Calculated properties

polar orthorhombic (Pca21) ZrO2 with Ga on 6.25% of the cation sites and F on 3.12% of the anion sites, stress-free, one quasi-random Zr30Ga2O62F2 cell / PBEsol (remark: not checked against measurements) / orientationally averaged ε∞ 5.38
reaction of [TaF2(OH)4]⁻ with HF in water to give [TaOF3(OH)(H2O)]⁻ and H2O / r2SCAN-D4/SMD//B3LYP-D4 with 12 explicit outer waters (remark: not checked against measurements, and ωB97M-V/SMD's mean absolute error on binding constants is 1.8 log units) / log K at 25 °C 7.2
isolated slab with 6 metal-atom layers built from bulk antipolar Pbca HfO2 in the (001) orientation, indexed on a 10.0 × 5.2 × 5.0 Å cell, bare / one-shot HSE06 on r2SCAN+rVV10 orbitals and geometries (remark: this method missed its lab check; the k-mesh can miss a band edge) / E_vac − E_VBM(bulk) averaged over both surfaces 8.64 eV
gas-phase reaction SnMe3(OiPr) → SnHMe3 + Me2CO / transition-state theory on ωB97M-V//PBE0-D3(BJ) (remark: not checked against measurements) / log10 of the HPL rate constant k∞ in s⁻¹ at 200 °C -9.3 / log10 of the HPL rate constant k∞ in s⁻¹ at 300 °C -5.4 / log10 of the HPL rate constant k∞ in s⁻¹ at 400 °C -2.6
amorphous Si40C44H60 (SiC:H, [H] = 42 at.%), reaction Si-H + HF → Si-F + H2 of one molecule with one Si-H bond, at one 1.49 Å bond picked for a low transition state, with the attacked Si bonded to H at 1.49, C at 1.86, C at 1.90 and C at 1.92 Å, and the leaving H to 1 Si, at the transition state / r2SCAN+rVV10 (remark: the glass is a bond-switching model) / Bader atomic charge Q of the attacked silicon centre 2.80 e / partial charge (Bader) on the leaving H -0.44 e / Bader charge on the F atom of the molecule -0.79 e / net Bader charge on the transferring H 0.38 e
α-cristobalite SiO2(101) with 4.9 single silanols per nm², C atom (in C6H18HfMgN3O; bonded to 3 H and N; one of 6 alike) of the adsorbed product of the step Mg-O-H* + Hf(NMe2)4 → Mg-O-Hf(NMe2)3* + HNMe2 (earlier: MgCp2 binds at O-H and loses Cp as CpH, then H2O replaces the grafted group's Cp with OH, releasing CpH), coverage 0.61 per nm² / HSE06 ΔSCF on r2SCAN+rVV10 geometries (remark: not checked against measurements; the product may have lower forms) / C 1s CLS vs. the C site with one N and 3 H as bonded neighbours in gas-phase TDMAHf 0.47 eV
partially Cl-substituted Si(100)-(2×1):H (one H per dimer atom, 0.8 H nm⁻² exchanged for Cl), reaction H(surface) + 1/2 Cl2(g) → Cl(surface) + 1/2 H2(g), 1.18 nm² cell / RPBE//r2SCAN+rVV10 (remark: r2SCAN+rVV10 missed its lab check on metals) / ΔEr averaged over coverage from 0 to this value -1.55 eV
dissociative electron attachment to gas-phase GeF2(OH)2 yielding F⁻ and GeF(OH)2 / CCSD(T)//ωB97X-D3(BJ) (remark: not checked against measurements) / Eth (thermochemical, 0 K) 2.21 eV
bare TiN(100), dichlorobis(cyclopentadienyl)hafnium adsorbed, 1.16 nm² cell / optB88-vdW//r2SCAN+rVV10 (remark: not checked against measurements) / E_ads of the molecule (negative = bound) -1.24 eV
N at the Σ5 symmetric tilt grain boundary on the (210) plane with [001] tilt axis in fcc Ir, most stable site, one solute atom per 0.83 nm² / r2SCAN / d_min(N-Ir) at the N solute 1.95 Å / Bader charge of solute N -0.92 e / V_Vor(N solute) 11.4 Å^3
amorphous In-Zn oxide (In:Zn = 1:1), Zn atom (bonded to 4 O; 3.86 Å from the defect) at interstitial H (charge -1; as H on metal; nearest metals In at 1.8 Å, Zn at 2.3 Å, Zn at 2.6 Å, Zn at 2.7 Å and In at 3.2 Å) / r2SCAN (remark: such values missed their lab check; a learned potential made the glass; usually not the lowest form at this charge) / ⁶⁷Zn NMR quadrupolar coupling parameter C_Q 38.8 MHz / asymmetry parameter of the nuclear quadrupole interaction 0.27
gaseous MoCp2(OMe)2, name: bis(cyclopentadienyl)dimethoxomolybdenum / ωB97M-V//ωB97X-D3(BJ) (remark: a ground state's spin is unsure) / weight of Mo-centered 4d orbitals in the rearranged anion's excess-electron orbital 62 % / weight of O-centered 2p orbitals in the rearranged anion's excess-electron orbital 18 % / weight of C-centered 2p orbitals in the rearranged anion's excess-electron orbital 15 % / ⟨r²⟩^(1/2) of the extra electron's orbital in the rearranged anion 1.8 Å